| crystal | space group | case | theory | bulk modulus B_0 [GPa] |
|---|---|---|---|---|
| HfZr4CN4 | R3m | - | MACE-MPA-0 (machine-learned potential) | 260 |
| YZn2Al | Cmcm | - | PET-OMAD-S (machine-learned potential) | 77 |
| CaCrBr6 | R-3 | - | r2SCAN | 25 |
| C10H12As2 | P-1 | - | PET-OMat-S+D3(BJ) (machine-learned potential) | 10 |
| RuTi2O6 | P312 | - | SevenNet-l3i5 (machine-learned potential) | 213 |
| Mg2AlTaO6 | R3 | - | MACE-MPA-0 (machine-learned potential) | 179 |
| La4PtSeS2 | Imma | Imma-ordered, unlike-pair fraction 62% | PET-MAD-S 1.6 (machine-learned potential) | 74 |
| W2Ru2Cu3Ni | Cm | - | MACE-MPA-0 (machine-learned potential) | 248 |